r2SCAN on HSE06 geometries predicts that the N-Mn pair (N_i–Mn_Ga) in GaN (charge +1, spin 2, about Cs symmetry, nucleus: Ga with 4 N at 1.90 to 2.01 Å, 3.44 Å from the atom with the most spin, mean of 2 alike) (remark: a state with opposed spins is lower; not HSE06's ground state) has a ⁶⁹Ga quadrupole coupling constant of 49.8 MHz and a site spin magnetisation (Voronoi-cell integration) of 0.030 electrons.